According to r²SCAN+rVV10, the band of the O-H stretch of OH bonded to Ga (one mode per cell) at the reacting site before the step O-H* + WF6 → O-WF5* + HF on amorphous InGaZnO4 with 6.9 OH per nm² (1.2 nm² cell) (remark: such values missed their lab check in r2SCAN+rVV10; one small patch, and a learned potential made the glass) has an ω_harm of 3814 cm-1, an anharmonic frequency (Morse estimate) of 3628 cm-1 and a harmonic freq. (deuterated, H → D) of 2776 cm-1.
At the DFT-r2SCAN level, the Al_{Zn}–Sn_{Zn} pair in OZn (charge +1, Cs symmetry, local vibrational mode: the 4th highest of 7, mostly of atoms other than the defect's Al) (remark: its lab check passed, but had no case like this; the structure may be metastable in r2SCAN) shows a harmonic vibrational wavenumber of 660 cm-1.
At the r²SCAN+rVV10 level, a loss peak (mostly the O-H stretch of hydrogen-bonded OH bonded to two Hf) in the infrared difference spectrum (after less before, reacting groups only, field normal to the surface, 20 cm-1 line width) of the step O-H* + O-HfCl3* → (O)2HfCl2* + HCl (earlier: HfCl4 binds at O-H and loses Cl as HCl) on amorphous HfO2 with a surface OH density of 6.7 nm⁻² (cell covering 1.2 square nanometres) (remark: such values missed their lab check in r2SCAN+rVV10; one small patch, and a learned potential made the glass; the product may have lower forms) shows an ω_harm of 2540 cm-1.
According to DFT-PBEsol, the band of the O-H stretch of OH bonded to Si (one mode per cell) at the reacting site before the step Zn-O-H* + HfCl4 → Zn-O-HfCl3* + HCl (earlier: ZnMe2 binds at O-H and loses Me as CH4, then H2O replaces the grafted group's Me with OH, releasing CH4) on (101)-oriented alpha-cristobalite SiO2 with 4.9 Q3 Si-OH surface sites per nm² (cell covering 1.6 square nanometres) (remark: such values missed their lab check in r2SCAN+rVV10) has an ω_harm of 3624 cm-1.
According to DFT-HSE06, C on B's site next to a vacancy of B in h-BN (P63/mmc) (at the measured lattice, charge -2, C1 symmetry, local vibrational mode: the only one, mainly a stretch of N-C) has a harmonic vibrational wavenumber of 1668 cm-1.
According to r²SCAN+rVV10, the band of the O-H stretch of weakly hydrogen-bonded OH bonded to Hf and two La (one mode per cell) at the reacting site after the step O-H* + HfCl4 → O-HfCl3* + HCl on hydroxylated hexagonal La2O3(0001), with 10.0 OH per nm² (1.2 nm² cell) (remark: such values missed their lab check in r2SCAN+rVV10; one of several forms of this termination; the product may have lower forms) has an ω_harm of 3695 cm-1 and a harmonic freq. (deuterated, H → D) of 2687 cm-1.
According to r²SCAN+rVV10, the band of the bend of NH bonded to three Ga (the higher in wavenumber of 2 such; one mode per cell) at the reacting site before the step N-H* + SiMe3(NMe2) → N-SiMe3* + HNMe2 on GaN(10-10) with all Ga on-top sites singly occupied by NH2 and all N on-top sites by H (cell covering 1.0 square nanometres) has an ω_harm of 1036 cm-1 and a harmonic freq. (deuterated, H → D) of 773 cm-1.
According to DFT-PBEsol, the band of the rock of CH3 bonded to C (mixed with the twist of CH2 bonded to C and three Mo; the lower in wavenumber of 2 such; one mode per cell) at the reacting site before the step Et* → CH2=CH2* + H* (earlier: Et is adsorbed alone) on adsorbate-free Mo(110) (cell covering 1.1 square nanometres) (remark: such values missed their lab check in r2SCAN+rVV10) has an ω_harm of 910 cm-1.
At the DFT-PBEsol level, the band of the bend of SH bonded to Zn (one mode per cell) at the reacting site before the step S-H* + HfCl4 → S-HfCl3* + HCl on one-third dissociated H2S monolayer on zinc-blende ZnS(110) (one molecule per surface Zn, fragments SH and H) (cell covering 1.2 square nanometres) shows an ω_harm of 547 cm-1.
At the rev-vdW-DF2 level, the band of the bend of SiH bonded to three Si (4 modes per cell) beside the reacting site before the step Ge2H6(g) → GeH3* + GeH3* (at two bonded surface atoms (bare Ge and bare Ge)) on H/Si(110) (H-capped everywhere but the reacting site) (cell covering 1.3 square nanometres) shows an intensity-weighted harmonic frequency ΣI_iω_i/ΣI_i of 603 cm-1.
At the rev-vdW-DF2 level, the band of the bend of OH bonded to Al (mixed with the Al-O stretch of OH bonded to Al; one mode per cell) at the reacting site after the step O-H* + SiMe3(NMe2) → O-SiMe3* + HNMe2 on AlN(10-10), with one OH on each top Al and one H on each top N (0.9 nm² cell) (remark: the product may have lower forms) shows an ω_harm of 713 cm-1.
At the HSE06 at r²SCAN's lattice level, the S_{As}–H_{i} pair in CuAu-I ordered In0.5Ga0.5As (In and Ga in alternate (001) planes (the real alloy is mostly random), charge 0, Cs symmetry, local vibrational mode: the highest of 5, mainly a stretch of Ga-H) shows a harmonic wavenumber for a supercell of 64 lattice sites with single-k-point sampling of 1677 cm-1.
According to PBEsol at r²SCAN's lattice, the V_{P}–H_{i} pair in GaP (charge 0, C2v symmetry, local vibrational mode: the 3rd highest of 3, a bend or wag of H across its bonds to Ga and Ga) (remark: the cell may be too small; may depend on the cell's size and k-points) has a harmonic vibrational wavenumber of 650 cm-1.
At the rev-vdW-DF2 level, the band of the bend of IrH bonded to 9 Ir (the higher in wavenumber of 2 such; one mode per cell) at the reacting site after the step H2O → OH* + H* (H2O dissociates at a bond to H) on adsorbate-free Ir(111) (cell covering 1.0 square nanometres) (remark: such values missed their lab check in r2SCAN+rVV10; the product may have lower forms) shows an ω_harm of 533 cm-1.
According to rev-vdW-DF2, the band of the antisymmetric deformation of CH3 bonded to N (mixed with the umbrella of CH3 bonded to N; the higher in wavenumber of 2 such; 2 modes per cell) at the reacting site before the step NMe2* → MeN=CH2* + H* (earlier: NMe2 is adsorbed alone) on adsorbate-free Ru(0001) (cell covering 1.0 square nanometres) (remark: such values missed their lab check in r2SCAN+rVV10) has an intensity-weighted harmonic frequency ΣI_iω_i/ΣI_i of 1443 cm-1.
According to rev-vdW-DF2, the band of the symmetric C-H stretch of CH3 bonded to Si (3 modes per cell) at the reacting site before the step O-SiMe3* + ZnEt2 → O-ZnEt* + SiMe3Et (earlier: SiMe3(NMe2) binds at O-H and loses NMe2 as HNMe2) on hydroxylated α-Al2O3(0001), with 15.3 bridging OH per nm² (1.4 nm² cell) (remark: such values missed their lab check in r2SCAN+rVV10) has an intensity-weighted harmonic frequency ΣI_iω_i/ΣI_i of 2922 cm-1.
At the DFT-r2SCAN level, the B_{Ge}–N_{Ge} pair in Ge (at the measured lattice, charge 0, C3v symmetry, local vibrational mode: the 2nd highest of 3, 2-fold degenerate) shows a harmonic vibrational wavenumber of 545 cm-1, a harmonic wavenumber for a supercell of 64 lattice sites with single-k-point sampling of 557 cm-1 and a harmonic LVM frequency (defect nitrogen as ¹⁵N instead of ¹⁴N) of 528 cm-1.
According to DFT-PBEsol, the band of the N-C stretch of CH2 bonded to C and N (mixed with the C-C stretch of CH3 bonded to C; rock of CH3 bonded to C; the lower in wavenumber of 2 such; one mode per cell) at the reacting site before the step N-Hf(NH2)(NEtMe)2* + NH3 → N-Hf(NH2)2(NEtMe)* + HNEtMe (earlier: Hf(NEtMe)4 binds at N-H and loses NEtMe as HNEtMe, then NH3 replaces the grafted group's NEtMe with NH2, releasing HNEtMe) on β-Si3N4(0001) with surface densities of 6.0 nm⁻² for NH2 and 6.0 nm⁻² for NH (cell covering 1.5 square nanometres) (remark: such values missed their lab check in r2SCAN+rVV10) has an ω_harm of 875 cm-1.
At the RPBE at r²SCAN's lattice level, the B_{Si}–Y_{Hf} pair in HfO4Si (I4_1/amd, No. 141) (charge 0, Cs symmetry, local vibrational mode: the highest of 3) (remark: its lab check passed, but had no case like this) shows a harmonic vibrational wavenumber of 1210 cm-1.
At the DFT-r2SCAN level, the Al_{Ga}–Si_{Ga} pair in monoclinic Ga2O3 (charge +1, at a 6-fold site of Ga and a 4-fold site of Ga, Cs symmetry, local vibrational mode: the 2nd highest of 4) (remark: its lab check passed, but had no case like this) shows a harmonic vibrational wavenumber of 881 cm-1 and a harmonic vibrational frequency with silicon-30 substituted for the defect's silicon-28 atom of 869 cm-1.
At the DFT-r2SCAN level, the N_{O}–V_{Y} pair in C-type O3Y2 (charge +2, C1 symmetry, local vibrational mode: the 3rd highest of 3) (remark: its lab check passed, but had no case like this) shows a harmonic vibrational wavenumber of 807 cm-1 and a harmonic LVM frequency (defect nitrogen as ¹⁵N instead of ¹⁴N) of 802 cm-1.
According to rev-vdW-DF2, the band of the antisymmetric W-O stretch of O bonded to Si and three W (the higher in wavenumber of 2 such; one mode per cell) at the reacting site after the step SiMe3(NMe2) → SiMe3* + NMe2* on W(110)-(2×1)-O surface, 0.5 ML O in threefold hollows (cell covering 1.1 square nanometres) (remark: such values missed their lab check in r2SCAN+rVV10; the product may have lower forms) has an ω_harm of 432 cm-1.
At the RPBE level, Mo on W's site next to interstitial H in 2H-WS2 (P63/mmc) (2H polytype, at the measured lattice, charge +1, Cs symmetry, local vibrational mode: the highest of 5) shows a harmonic vibrational wavenumber of 1581 cm-1.